ScTl3C3 [P63/mmc] | PET-OMat-S (machine-learned potential) | V/N 17 Å3/atom
Nb4VRh5 [P4/mmm], biaxially strained by -0.75% in the (001) plane | r2SCAN | V/N 15 Å3/atom
MgSc2Se4 [I-4] | r2SCAN | V/N 30 Å3/atom
ScCr5 [C2/m] | HISS | V/N 12 Å3/atom
Cd2Hg2Te3S [P1], -3% uniaxial strain parallel to [001] | r2SCAN | V/N 33 Å3/atom
ZrSi5C3Ge3 [P3m1] | PET-MAD-S 1.6 (machine-learned potential) | V/N 15 Å3/atom
AgF2H [R-3m], biaxially strained by +1% in the (0001) plane | rSCAN | V/N 14 Å3/atom
BiSb5S2Te7 [Cm] | r2SCAN+D3(BJ) | V/N 31 Å3/atom